Computed values

Formula & Symmetry & Case & Functional & E$_{form}$ [eV] \\
\hline
NTi$_2$Zr & Cmmm & neutral Zr interstitial (Zr$_{\mathrm{i}}$), 36-atom cell, chemical potentials of the pure elements & r²SCAN & 5.72 \\